Computed values

[r2SCAN, for the best-conducting or the mean polarisation] Nd2RhAg (No. 11) (remark: above a zero of ε1 at 1.68 eV that is too damped to count): lowest plasmon excitation energy (polarization-averaged or polarized along the best-conducting direction) = 11.64 eV
[r2SCAN, for the best-conducting or the mean polarisation] HfTa2 (P63/mmc) (remark: above a zero of ε1 at 1.71 eV that is too damped to count): lowest plasmon excitation energy (polarization-averaged or polarized along the best-conducting direction) = 20.32 eV
[r2SCAN, for the best-conducting or the mean polarisation] Fe4Al3 (No. 139) (remark: above a zero of ε1 at 1.43 eV that is too damped to count): lowest plasmon excitation energy (polarization-averaged or polarized along the best-conducting direction) = 18.50 eV
[r2SCAN+rVV10, for the best-conducting or the mean polarisation] CaMgBi (I4/mmm) (remark: above a zero of ε1 at 0.44 eV that is too damped to count): lowest plasmon excitation energy (polarization-averaged or polarized along the best-conducting direction) = 12.43 eV
[r2SCAN+rVV10, for the best-conducting or the mean polarisation] La10Sn4O3 (No. 139) (remark: above a zero of ε1 at 1.27 eV that is too damped to count): lowest plasmon excitation energy (polarization-averaged or polarized along the best-conducting direction) = 8.84 eV
[r2SCAN+rVV10, for the best-conducting or the mean polarisation] NaIn2Ga (No. 62): lowest plasmon excitation energy (polarization-averaged or polarized along the best-conducting direction) = 11.44 eV
[r2SCAN, for the best-conducting or the mean polarisation] La4GeP2 (I-42d) (remark: above a zero of ε1 at 0.89 eV that is too damped to count): lowest plasmon excitation energy (polarization-averaged or polarized along the best-conducting direction) = 13.97 eV
[r2SCAN, for the best-conducting or the mean polarisation] Ta2NiAs (No. 11) (remark: above a zero of ε1 at 0.85 eV that is too damped to count): lowest plasmon excitation energy (polarization-averaged or polarized along the best-conducting direction) = 21.30 eV
[r2SCAN, for the best-conducting or the mean polarisation] Ca2Cu3Ga6 (R-3c) (remark: above a zero of ε1 at 0.66 eV that is too damped to count): lowest plasmon excitation energy (polarization-averaged or polarized along the best-conducting direction) = 13.82 eV
[r2SCAN, for the best-conducting or the mean polarisation] Pt3Bi4Te2 (No. 157) (remark: above a zero of ε1 at 9.59 eV that is too damped to count): lowest plasmon excitation energy (polarization-averaged or polarized along the best-conducting direction) = 17.76 eV
[r2SCAN, for the best-conducting or the mean polarisation] Ba3Al5 (P63/mmc) (remark: above a zero of ε1 at 0.51 eV that is too damped to count): lowest plasmon excitation energy (polarization-averaged or polarized along the best-conducting direction) = 10.34 eV
[r2SCAN, for the best-conducting or the mean polarisation] Hf2Ti3C4 (No. 12) (remark: above a zero of ε1 at 0.75 eV that is too damped to count): lowest plasmon excitation energy (polarization-averaged or polarized along the best-conducting direction) = 21.18 eV
[r2SCAN+rVV10, for the best-conducting or the mean polarisation] Ti2NbPd (No. 123) (remark: above a zero of ε1 at 2.92 eV that is too damped to count): lowest plasmon excitation energy (polarization-averaged or polarized along the best-conducting direction) = 10.65 eV
[r2SCAN, for the best-conducting or the mean polarisation] Ta4SiC2 (No. 63) (remark: above a zero of ε1 at 0.30 eV that is too damped to count): lowest plasmon excitation energy (polarization-averaged or polarized along the best-conducting direction) = 22.14 eV
[r2SCAN+rVV10, for the best-conducting or the mean polarisation] Ni3Si (Pm-3m) (remark: above a zero of ε1 at 0.23 eV that is too damped to count): lowest plasmon excitation energy (polarization-averaged or polarized along the best-conducting direction) = 20.28 eV
[r2SCAN, for the best-conducting or the mean polarisation] SmRhSn (No. 189) (remark: above a zero of ε1 at 0.88 eV that is too damped to count): lowest plasmon excitation energy (polarization-averaged or polarized along the best-conducting direction) = 14.54 eV